Calculated properties

Crystal & Symmetry & Case & Theory & Result & experiment \\
\hline
MgB12H9 & C2 & (100) surface & r2SCAN & ionisation energy 4.77 eV & - \\
high-pressure orthorhombic WO$_{2}$ & - & - & r2SCAN & theoretical density 11.00 g/cm³; E$_{coh}$ per atom 6.65 eV/atom & WO2 (P21/c): cohesive energy 6.71 eV per atom (heats of formation); WO2 (monoclinic, P21/c): density 10.8 g/cm³ (298 K) \\
Co$_{3}$AsP & P4/nmm & - & r²SCAN+rVV10 & theoretical density 6.94 g/cm³; energy relative to the most stable decomposition products 144 meV atom⁻¹; E$_{coh}$ per atom 4.54 eV/atom; DOS(E$_{F}$) 0.57 per eV per atom & - \\
SrO2 & P1 & - & r²SCANh & net magnetic moment μ 0.00 μB/atom & - \\
Ca$_{2}$MgBe$_{6}$Al$_{3}$P$_{9}$ & P6$_{3}$ & - & diffusion Monte Carlo on cohesion (with LDA's fixed nodes) & E$_{coh}$ (DMC) 3.79 eV/atom & - \\
Ga$_{3}$AlN$_{4}$ & Pmn2$_{1}$ & - & G₀W₀@r²SCAN, before the exciton & calculated E$_{g}$ (G0W0, no excitonic correction) 4.19 eV & - \\
rock-salt SrTe & Fm-3m & - & r2SCAN & theoretical density 4.74 g/cm³; energy relative to the most stable decomposition products -338 meV atom⁻¹; E$_{coh}$ per atom 4.07 eV/atom & density 4.83 g/cm³ (rock-salt), cohesive energy 660 kJ/mol (heats of formation) \\
MgFeInO$_{4}$ & R3m & - & r²SCAN+U & maximum local magnetic moment 3.84 μB; spontaneous magnetization 0.00 T; magnetic energy difference ΔE = E$_{other}$ − E$_{FM}$ (lowest-energy other order) -185 meV per magnetic atom & - \\
Mg$_{7}$ZnCo$_{8}$N$_{8}$ & P$\bar{4}$m2 & - & r2SCAN & formation energy -0.25 eV/atom & - \\
Sc$_{2}$MoO$_{5}$ & P$\bar{1}$ & - & r2SCAN & theoretical density 4.75 g/cm³; energy relative to the most stable decomposition products 97 meV atom⁻¹; E$_{coh}$ per atom 6.59 eV/atom & - \\
AgMoPO4F2 & P-1 & - & r²SCAN+rVV10 & V/N 13.2 Å³/atom & - \\
MgInGaO4 & R3m & - & r2SCAN & formation energy -2.25 eV/atom & - \\
Li2Zn3P2H2 & P212121 & - & r2SCAN & calculated smallest direct gap 1.86 eV & - \\
Y$_{2}$Rh$_{2}$Hg$_{3}$Zn$_{5}$ & Pm & - & r2SCAN & energy relative to the most stable decomposition products 49 meV atom⁻¹; DOS(E$_{F}$) 0.04 per eV per atom & - \\
SmAgUO5 & P21/c & - & r2SCAN & V/N 15.1 Å³/atom & - \\
ReMn$_{3}$C & Pm$\bar{3}$m & - & r2SCAN & maximum local magnetic moment 2.66 μB; spontaneous magnetization 0.00 T; unsigned degree of spin polarisation at E$_{F}$ 0.00 % & - \\
Zn$_{5}$N$_{3}$ & R$\bar{3}$m & - & r2SCAN & calculated bandgap 0.00 eV & - \\
ZrO2 & I4/mmm & - & r2SCAN & theoretical density 4.60 g/cm³; energy relative to the most stable decomposition products 162 meV atom⁻¹; E$_{coh}$ per atom 7.37 eV/atom & ZrO2 (P21/c): cohesive energy 7.59 eV per atom (atomization enthalpy at 298 K, from measured heats, thermochemical cycle); ZrO2 (baddeleyite, P21/c): density 5.89 g/cm³ (specific gravity) \\
Mn$_{2}$B$_{5}$ & P6$_{3}$/mmc & - & PBEsol & rigidity modulus 248 GPa; Young's modulus (Y) 583 GPa & - \\
Ag$_{3}$VO$_{4}$ & Pmn2$_{1}$ & - & r2SCAN & theoretical density 6.07 g/cm³; energy relative to the most stable decomposition products 35 meV atom⁻¹ & - \\
GeReS3 & P1 & - & vdW-DF-cx & net magnetic moment μ 0.00 μB/atom & - \\
B13O6S9 & P3 & - & r²SCAN+rVV10 & net magnetic moment μ 0.00 μB/atom & - \\
MnBe$_{3}$ & Pm$\bar{3}$m & - & r2SCAN & formation energy -0.11 eV/atom & - \\
Ni2AlZr2N5 & Pm & - & r2SCAN & formation energy -1.05 eV/atom & - \\